Simulation summary

Within HSE06, H_N in YAl3N4 [#8] (ordered alloy, Wyckoff position 2a, neighbors: 2 Al + 2 Y, mean distance 1.99 Å, elemental reservoirs) (remark: not checked against measurements) is found to have a formation energy with Fermi level in mid gap of 1.87 eV, a most stable charge with Fermi level in mid gap of 2 e, a formation energy with Fermi level at valence band top (charge +2) of -1.87 eV, a formation energy with Fermi level at valence band top (charge +1) of 0.12 eV and a formation energy with Fermi level at valence band top (charge 0) of 2.54 eV. Within harmonic transition-state theory on rev-vdW-DF2, the bimolecular surface reaction of MoOCl4 and AlH3 adsorbates to AlH3Cl and MoOCl3 adsorbates on the (110) face of molybdenum (remark: this method missed its lab check on barriers; the barrier may be far too high, as the path may not begin at the reactant's lowest pose; only an estimate, as no saddle converged) is found to have a log10 of the forward rate constant in s⁻¹ (200 °C, per site at unit coverages) of 4.9, a log10 of the forward rate constant in s⁻¹ (300 °C, per site at unit coverages) of 6.1 and a log10 of the forward rate constant in s⁻¹ (400 °C, per site at unit coverages) of 7.0. An In atom (bonded to 6 O and 1 H; to 6 O without the defect; 2.29 Å from the defect) at interstitial H (charge -1; as H on metal; nearest metals Ga at 1.7 Å, In at 2.3 Å, Ga at 2.5 Å, In at 2.8 Å and In at 3.1 Å) in a-In-Ga-O (cation ratio In:Ga = 1:5) was studied in HSE06 on r2SCAN geometries (remark: such values missed their lab check, which had only other elements; a learned potential made the glass; usually not the lowest form at this charge), where its quadrupole coupling C_Q of ¹¹⁵In equals 194 MHz. Cl_i in anatase (TiO2) was studied in r²SCAN (remark: this charge state isn't settled), where its distance from the Cl atom to its nearest neighbour, O (charge +5) equals 1.51 Å. Within HSE06, a Ga dangling bond (backed by three N) with Si in place of the Ga near the interface of SiO2 on the polar faces of Al0.25Ga0.75N (in Al0.25Ga0.75N, 0.6 Å from the metal-polar Al0.25Ga0.75N(0001)/SiO2 interface (no. 1)) (remark: one site in one model; this method missed its lab check) is found to have a transition level above valence band of Al0.25Ga0.75N (+1/0) of 2.91 eV. wurtzite Al0.67Sc0.33N with Y on 8.33% of the cation sites ((0001) film at -1% biaxial strain, one quasi-random Al28Sc16Y4N48 cell, single domain) was studied in r²SCAN (remark: not checked against measurements), where its elastic constant C11 equals 282 GPa, its elastic constant C12 equals 150 GPa, its elastic constant C13 equals 130 GPa, its elastic constant C33 equals 218 GPa and its elastic constant C44 equals 88 GPa. An O atom (bonded to 1 In, 1 Ga and 1 Zn; 3.92 Å from the defect) at interstitial H (charge -1; as H on metal; nearest metals Zn at 1.8 Å, In at 1.8 Å, Ga at 2.6 Å, Zn at 2.9 Å and Zn at 3.0 Å) in amorphous multicomponent oxide with In, Ga and Zn cations in a mole ratio of 1:3:2 was studied in HSE06 on r2SCAN geometries (remark: such values missed their lab check; a learned potential made the glass; usually not the lowest form at this charge; the sign means little, as η is near 1), where its quadrupole coupling C_Q of ¹⁷O equals 4.40 MHz. Within r2SCAN with semicore states, an O atom (bonded to 1 In and 2 Ga at 1.83 to 2.16 Å) in a-In-Ga-O (cation ratio In:Ga = 1:1) (quenched structure 4, no defects) (remark: such values missed their lab check; a learned potential made the glass) is found to have a quadrupole coupling C_Q of ¹⁷O of 5.85 MHz. Within HSE06 on r2SCAN+rVV10 geometries, monoclinic P21/c HfO2 with 12.5% cation-site Sm doping and 3.12% of O sites vacant for charge compensation (stress-free, Hf28Sm4O62 SQS supercell, one configuration) (remark: not checked against measurements; 4f levels left out) is found to have a calculated band gap (counting any defect levels) of 5.32 eV. CaPdPb [#189] (crystal structure from r2SCAN) was studied in HSE06 + Boltzmann transport with a constant relaxation time (remark: the same calculation in r2SCAN missed its lab check on Hall coefficients for a constant mean free path), where its ordinary weak-field Hall coefficient at 295 K (negative if electron-like) (field along a) equals 3.69 ×10⁻¹⁰ m³/C, its ordinary weak-field Hall coefficient at 295 K (negative if electron-like) (field along c) equals 11.7 ×10⁻¹⁰ m³/C and its ordinary weak-field Hall coefficient at 295 K (negative if electron-like) (averaged over directions) equals 6.34 ×10⁻¹⁰ m³/C. Within LAK + Boltzmann transport with a constant mean free path, Lu3Ru [#62] (relaxed using the r2SCAN functional, c the shortest axis and b the longest) (remark: the same calculation in r2SCAN missed its lab check) is found to have an ordinary weak-field Hall coefficient at 295 K (negative if electron-like) (field along a) of -7.03 ×10⁻¹⁰ m³/C, an ordinary weak-field Hall coefficient at 295 K (negative if electron-like) (field along b) of -16.5 ×10⁻¹⁰ m³/C, an ordinary weak-field Hall coefficient at 295 K (negative if electron-like) (field along c) of -1.53 ×10⁻¹⁰ m³/C and an ordinary weak-field Hall coefficient at 295 K (negative if electron-like) (averaged over directions) of -8.34 ×10⁻¹⁰ m³/C. Within HSE06 on r2SCAN geometries, an O atom (bonded to 3 Ga; to 2 Ga without the defect; 3.43 Å from the defect) at an O vacancy (charge 0; the missing O was bonded to 3 Ga; nearest metals Ga at 1.3 Å, Ga at 1.7 Å, Ga at 2.4 Å, Ga at 3.3 Å and Ga at 3.7 Å) in non-crystalline Ga2O3 (remark: such values missed their lab check; a learned potential made the glass) is found to have a quadrupole coupling C_Q of ¹⁷O of 5.11 MHz. Within scalar-relativistic Hartree-Fock, an isolated Ar⁰–Kr⁰ atom pair (lowest state found, referenced to the free atoms) (remark: the same calculation in r2SCAN missed its lab check on noble gases' repulsion below 80 eV) is found to have an interaction energy (0.2 Å apart) of 11835.8 eV, an interaction energy (0.25 Å apart) of 7241.8 eV, an interaction energy (0.3 Å apart) of 4722.8 eV, an interaction energy (0.35 Å apart) of 3264.3 eV, an interaction energy (0.4 Å apart) of 2363.1 eV and an interaction energy (0.45 Å apart) of 1723.3 eV. Substitutional Ti on the Si site at the (4,4) quadruple Shockley stacking fault on the (0001) plane in SiC [#186] (4H polytype, Zhdanov symbol read towards the Si-terminated face, charge state q = 0) was studied in PBEsol on rescaled r2SCAN geometries (VASP) (remark: not checked against measurements), where its segregation energy (on the site nearest the fault plane, negative if bound, from the bulk's cubic site) equals 0.082 eV and its segregation energy (on the lowest site near the fault, negative if bound, from the bulk's cubic site) equals 0.008 eV. a single C atom inserted into amorphous Ta36Si14N50 (ensemble average over cells, no zero-point contribution) was studied in r²SCAN (remark: not checked against measurements; for H in metallic glasses such barriers are mostly above the measured ones; a learned potential made the glass), where its activation energy of permeation (per atom, from diamond) equals 2.99 eV. Within PW6B95-D3(BJ)//ωB97X-D3(BJ) (ωB97X-V for some structures), the post-reactive complex for WOF4 + AlH3 → WH(O)F3 + AlH2F (ligand exchange, gas phase) (spin singlet) (remark: not checked against measurements) is found to have an enthalpy at 298 K relative to the separated reactants of -165.7 kJ/mol.